With DFT-PBE, we obtain for NaMnF4 (sodium manganese fluoride) in P21/c (under biaxial strain of +3% in the (001) plane) a distance from manganese to the furthest atom in its first coordination sphere of 1.897 Å and an ε_zz (z normal to the (001) plane) of -2.195 %.
With DFT-PBE, we obtain for CaMnTe2 (calcium manganese telluride) in C2/m (-2.25% [010] uniaxial strain) a distance from manganese to the furthest atom in its first coordination sphere of 2.986 Å and a mean strain normal to the load axis of 0.626 %.
With DFT-PBE, we obtain for intermetallic MnCoPtPd in Pmm2 (-1% [100] uniaxial strain) a distance from manganese to the furthest atom in its first coordination sphere of 2.785 Å and a mean strain normal to the load axis of 0.266 %.
With DFT-PBE, we obtain for CrMnSi2 (chromium manganese silicide) in P21 (+2% [010] uniaxial strain) a distance from manganese to the furthest atom in its first coordination sphere of 2.846 Å and a mean strain normal to the load axis of -0.464 %.
With DFT-PBEsol, we obtain for Ba2MnVO6 in Pmm2 (+1.5% biaxial strain in the (001) plane) a distance from manganese to the furthest atom in its first coordination sphere of 2.066 Å and an ε_zz (z normal to the (001) plane) of -1.250 %.
With DFT-PBE, we obtain for MnFeNi2 in C2/m (+1% uniaxial strain along [100]) (remark: not the ground state) a distance from manganese to the furthest atom in its first coordination sphere of 2.550 Å and a mean strain normal to the load axis of -0.170 %.
With DFT-PBEsol, we obtain for intermetallic MnFe7 in Cmmm (under biaxial strain of -0.5% in the (010) plane) a distance from manganese to the furthest atom in its first coordination sphere of 2.409 Å and an ε_zz (z normal to the (010) plane) of 0.397 %.
With DFT (LDA), we obtain for thortveitite-type Mn2P2O7 in C2/m (under biaxial strain of -1% in the (100) plane) a distance from manganese to the furthest atom in its first coordination sphere of 2.243 Å and an ε_zz (z normal to the (100) plane) of 0.837 %.
With DFT-PBE, we obtain for MnFe2Ni3 in Pmma (-0.75% uniaxial strain along [001]) a distance from manganese to the furthest atom in its first coordination sphere of 2.561 Å and a mean strain normal to the load axis of 1.133 %.
Calculations on RbVMnO6 (rubidium vanadium manganese oxide) in Imma (under biaxial strain of +0.75% in the (100) plane) with DFT (LDA) yield a distance from manganese to the furthest atom in its first coordination sphere of 1.785 Å and an ε_zz (z normal to the (100) plane) of -0.415 %.
With DFT-PBEsol, we obtain for MnTe (manganese telluride) in Cmcm a distance from manganese to the furthest atom in its first coordination sphere of 2.883 Å.
Calculations on MnNi2Ge2 (manganese nickel germanide) in Cmcm (under biaxial strain of -2% in the (100) plane) with DFT (LDA) (remark: doubtful) yield a distance from manganese to the furthest atom in its first coordination sphere of 2.694 Å and an ε_zz (z normal to the (100) plane) of 1.902 %.
With DFT-PBEsol, we obtain for CdMnTe2 in Cm (+3% uniaxial strain along [100]) a distance from manganese to the furthest atom in its first coordination sphere of 2.709 Å and a mean strain normal to the load axis of -1.024 %.
Calculations on MnCoB4 (manganese cobalt boride) in Pmm2 with DFT-PBEsol yield a distance from manganese to the furthest atom in its first coordination sphere of 2.110 Å.
Calculations on MnVO4 (manganese vanadium oxide) in Cmcm (+1.5% [100] uniaxial strain) with DFT (LDA) yield a distance from manganese to the furthest atom in its first coordination sphere of 1.910 Å and a mean strain normal to the load axis of -0.654 %.
With DFT (LDA), we obtain for layered MnLi2O3 (pressure: 3 GPa) a distance from manganese to the furthest atom in its first coordination sphere of 1.880 Å and a relative change in volume ΔV/V_0 of -2.154 %.
With DFT-PBEsol, we obtain for intermetallic Fe3CoMn3 in Cm (under biaxial strain of +0.5% in the (100) plane) (remark: doubtful) a distance from manganese to the furthest atom in its first coordination sphere of 2.448 Å and an ε_zz (z normal to the (100) plane) of -0.478 %.
Calculations on MnFeNi in Imm2 (+1.2% biaxial strain in the (001) plane) with DFT-PBEsol (remark: doubtful) yield a distance from manganese to the furthest atom in its first coordination sphere of 2.462 Å and an ε_zz (z normal to the (001) plane) of -0.764 %.
Calculations on intermetallic FeMnPdNi in Pmmm (-1% [010] uniaxial strain) with DFT-PBE yield a distance from manganese to the furthest atom in its first coordination sphere of 2.677 Å and a mean strain normal to the load axis of 0.358 %.
Calculations on intermetallic MnFe2CoNi8 in C2/m (-1% [100] uniaxial strain) with DFT-PBE yield a distance from manganese to the furthest atom in its first coordination sphere of 2.528 Å and a mean strain normal to the load axis of 0.275 %.
Calculations on LaMnSi2 (lanthanum manganese silicide) in Cmcm (under biaxial strain of +2% in the (010) plane) with DFT-PBEsol yield a distance from manganese to the furthest atom in its first coordination sphere of 2.403 Å and an ε_zz (z normal to the (010) plane) of -1.548 %.
Calculations on Mg2MnSe3 in C2/m (+1% biaxial strain in the (100) plane) with DFT-PBEsol yield a distance from manganese to the furthest atom in its first coordination sphere of 2.728 Å and an ε_zz (z normal to the (100) plane) of -0.658 %.
With DFT-PBEsol, we obtain for CrMn2Ni3P3 (chromium manganese nickel phosphide) in Amm2 (under biaxial strain of -3% in the (010) plane) a distance from manganese to the furthest atom in its first coordination sphere of 2.644 Å and an ε_zz (z normal to the (010) plane) of 3.555 %.
Calculations on intermetallic MnFe2Co in Pmmm with DFT-PBE yield a distance from manganese to the furthest atom in its first coordination sphere of 2.457 Å.
Calculations on MnFeNi6 in Cmmm with DFT-PBEsol yield a distance from manganese to the furthest atom in its first coordination sphere of 2.492 Å.
With DFT-PBEsol, we obtain for intermetallic MoMn5Ir2 in Amm2 a distance from manganese to the furthest atom in its first coordination sphere of 2.771 Å.
Calculations on orthorhombic Mn2Ca3O7 in Cmc21 (+3% [001] uniaxial strain) with DFT-r2SCAN yield a distance from manganese to the furthest atom in its first coordination sphere of 1.919 Å and a mean strain normal to the load axis of -0.813 %.
With DFT-PBEsol, we obtain for Mn2PtGa in Pmmm (-2% uniaxial strain along [010]) a distance from manganese to the furthest atom in its first coordination sphere of 2.764 Å and a mean strain normal to the load axis of 0.771 %.
With DFT-PBEsol, we obtain for intermetallic MnFe2Ni9 in Cmmm (under biaxial strain of -0.8% in the (001) plane) a distance from manganese to the furthest atom in its first coordination sphere of 2.487 Å and an ε_zz (z normal to the (001) plane) of 0.917 %.
Calculations on Na2MnCl4 (sodium manganese chloride) in Pbam (+3% [001] uniaxial strain) with DFT-PBE yield a distance from manganese to the furthest atom in its first coordination sphere of 2.635 Å and a mean strain normal to the load axis of -0.921 %.
With DFT-PBEsol, we obtain for MnFe7B4 in Cmm2 (+1.2% biaxial strain in the (001) plane) a distance from manganese to the furthest atom in its first coordination sphere of 2.668 Å and an ε_zz (z normal to the (001) plane) of -0.690 %.
With DFT-PBE, we obtain for Ti2CuMnY4O12 in P-1 a distance from manganese to the furthest atom in its first coordination sphere of 2.274 Å.